Calculated properties

rev-vdW-DF2 predicts that the CH2CO/Ir(111) adsorption system has a d_min(C–Ir), adsorbate C to surface Ir of 2.06 angstrom, a d_min(O–Ir), adsorbate O to surface Ir of 2.09 angstrom, a longest intra-adsorbate C-H bond length of 1.10 angstrom, a length of the C–C bond in the adsorbed state of 1.45 angstrom and an adsorbate C–O bond length of 1.30 angstrom.